Calculated properties

r2SCAN+rVV10 gives a freestanding (001)-oriented Hf$_{0.5}$Zr$_{0.5}$O$_{2}$ thin film 6 cation layers thick, cut from the ferroelectric orthorhombic Pca2_1 phase (polar axis c, Hf and Zr in alternate planes, 1×2 cell, with 2 × (OH⁻ added on the positive face and H⁺ added on the negative face), doped with 1 Y for Hf and 1 interstitial H per 53 Å² cell, dopants in the outermost cation layer at the polarization's positive face) (remark: not checked against measurements; includes a lasting rearrangement of the host) a solution energy, taking up bixbyite Y$_{2}$O$_{3}$ and H$_{2}$O and giving off monoclinic HfO$_{2}$ of -1.312 eV per Y. LDA on r2SCAN+rVV10 geometries gives a free-standing (111) film of 6 cation layers cut from monoclinic (P21/c) HfO2 (bare, doped with 2 Y for Hf and 1 O vacancy per 49 Å² cell, dopants in the second cation layer) (remark: not checked against measurements) a dopant solution energy (bixbyite Y$_{2}$O$_{3}$ consumed, monoclinic HfO$_{2}$ formed) of 0.145 eV per Y and a vacuum-level step change ΔΔE_vac (doped minus undoped, dopant side minus opposite side) of -0.75 eV. r2SCAN on r2SCAN+rVV10 geometries gives a (0001) slab in vacuum with 7 cation layers cleaved from bulk wurtzite AlN (space group P6_3mc) (2 × 2, OH⁻ and H⁺ adsorbed on the positive and negative faces respectively, 3 of each per cell, 1 Y for Al per 33 Å² cell in the outermost cation layer on the positive side) (remark: not checked against measurements; includes a lasting rearrangement of the host) a solution energy (taking up rock-salt YN and giving off wurtzite AlN) of -1.127 eV per Y. r2SCAN on r2SCAN+rVV10 geometries predicts that a freestanding (010)-oriented ZrO$_{2}$ thin film 6 cation layers thick, cut from the ferroelectric orthorhombic Pca2_1 phase (polar axis c, 2×1 cell, bare, 2 Y for Zr and 1 O vacancy per 54 Å² cell, dopants in the middle layers) (remark: not checked against measurements; the doped film is only metastable; includes a rearrangement of a face) has a dopant solution energy (bixbyite Y$_{2}$O$_{3}$ consumed, monoclinic ZrO$_{2}$ formed) of -0.190 eV per Y and an absolute value of the change in the vacuum potential jump on dopant incorporation of 0.12 eV.